First-principles data

compound  case  method  remark  thermochemical threshold E_th(0 K) [eV]
gas-phase dissociative electron attachment e⁻ + AlCpCl2 → AlCl2⁻ + Cp  -  B2GP-PLYP-D3(BJ)//ωB97X-D3(BJ)  not checked against measurements  1.16
reaction SiH(NCO)(g) + e⁻ → SiH(g) + NCO⁺(g) + 2e⁻  -  ωB97M-V//ωB97X-D3(BJ)  not checked against measurements  16.42
reaction C2H5Br(g) + e⁻ → CH2BrCH2⁺(g, rearranged) + H⁻(g) + e⁻  parent molecule: bromoethane  r2SCAN-D4//ωB97X-D3(BJ)  not checked against measurements  11.07
W(OH) + F⁻ channel of DEA to gaseous WF(OH)  -  B2GP-PLYP-D3(BJ)//ωB97X-D3(BJ)  not checked against measurements; a ground state's spin is unsure  3.07
the gas-phase ion-pair formation e⁻ + Re(O)Me → ReO⁻ + CH3⁺ + e⁻  -  r2SCAN-D4//ωB97X-D3(BJ)  not checked against measurements  12.00
the gas-phase dissociative ionization e⁻ + GeHMe2 → GeHMe + CH3⁺ + 2 e⁻  -  CCSD(T)//ωB97X-D3(BJ)  not checked against measurements  11.92
e + SnHCl → H + SnCl+ + 2e (dissociative ionization, gas phase)  -  r2SCAN-D4//ωB97X-D3(BJ)  not checked against measurements  9.70
gas-phase dissociative ionization e⁻ + MgMe(OH) → Mg(OH) + CH3⁺ + 2 e⁻  -  PBE0-D3(BJ)//ωB97X-D3(BJ)  not checked against measurements  12.58
dissociative (e,2e) ionization of gas-phase Se(CF3) to Se⁺ and neutral CF3  -  PBE0-D3(BJ)//ωB97X-D3(BJ)  not checked against measurements  12.32
gas-phase dissociative ionization e⁻ + InMe(NH2)2 → InMe(NH2) + NH2⁺ + 2 e⁻  -  ωB97M-V//ωB97X-D3(BJ)  not checked against measurements  14.28
gas-phase dissociative electron attachment e⁻ + n-C4F9 → CF3CF2CF2CF⁻ + F  parent molecule: nonafluorobutyl radical  ωB97M-V//ωB97X-D3(BJ)  not checked against measurements  2.61
gas-phase dissociative electron attachment e⁻ + GaCl2(OPh) → GaCl(OPh)⁻ + Cl  -  PBE0-D3(BJ)//ωB97X-D3(BJ)  not checked against measurements  1.09
gas-phase dissociative electron attachment e⁻ + GaMe2(CH2Ph) → GaMe2 + CH2Ph⁻  -  ωB97M-V//ωB97X-D3(BJ)  not checked against measurements  1.87
gas-phase dissociative ionization e⁻ + Ir(EtCp)(C2H4) → Ir(C2H4) + EtCp⁺ + 2 e⁻  -  ωB97M-V//ωB97X-D3(BJ)  not checked against measurements; a ground state's spin is unsure  11.87
the gas-phase dissociative ionization e⁻ + NbFCl → NbF⁺ + Cl + 2 e⁻  -  ωB97M-V//ωB97X-D3(BJ)  not checked against measurements  12.30
gas-phase dissociative ionization e⁻ + SiMe2(OSiMe3) → SiMe(OSiMe3)⁺ + CH3 + 2 e⁻  -  B2GP-PLYP-D3(BJ)//ωB97X-D3(BJ)  not checked against measurements  9.74
the gas-phase dissociative ionization e⁻ + RuH(CO)3 → RuH(CO)2 + CO⁺ + 2 e⁻  -  ωB97M-V//ωB97X-D3(BJ)  not checked against measurements  15.72
gas-phase ion-pair process e⁻ + Zr(OH)2 → Zr(OH)⁺ + OH⁻ + e⁻  -  ωB97M-V//ωB97X-D3(BJ)  not checked against measurements; a ground state's spin is unsure  9.83
the gas-phase dissociative ionization e⁻ + Si(NSi2H6) → Si + NSi2H6⁺ (rearranged) + 2 e⁻  -  r2SCAN-D4//ωB97X-D3(BJ)  not checked against measurements  10.36
fragmentation of an isolated As(SH)3 molecule into As(SH)2⁻ and SH upon electron attachment  -  ωB97M-V//ωB97X-D3(BJ)  not checked against measurements  0.68
gas-phase dissociative ionization e⁻ + WCl5(OMe2) → WCl5⁺ + Me2O + 2 e⁻  -  B2GP-PLYP-D3(BJ)//ωB97X-D3(BJ)  not checked against measurements  9.31
e + SOCl → O + SCl+ + 2e (dissociative ionization, gas phase)  -  ωB97M-V//ωB97X-D3(BJ)  not checked against measurements  14.35
e + CClI3 → I + CClI2+ + 2e (dissociative ionization, gas phase)  -  B2GP-PLYP-D3(BJ)//ωB97X-D3(BJ)  this method's mean absolute error is over its lab check's limit  9.18
gas-phase dissociative ionization e⁻ + Ta(iPr)F4 → Ta(iPr)F3 + F⁺ + 2 e⁻  -  B2GP-PLYP-D3(BJ)//ωB97X-D3(BJ)  not checked against measurements  23.47